Computed values

AgCoF5 (C2/c, no. 15) by the RPA on the spins' coupling (on r2SCAN+U's orbitals) -> E_AFM − EFM (RPA) -89 meV per magnetic atom
AgTiF6 (P-1) by the RPA on the spins' coupling (on r2SCAN+U's orbitals) (remark: too small to rank the orders) -> E_AFM − EFM (RPA) -1 meV per magnetic atom
Co2Mn3O8 (Pmn21), u: 2.0 by the RPA on the spins' coupling (on r2SCAN+U's orbitals) -> E_AFM − EFM (RPA) -67 meV per magnetic atom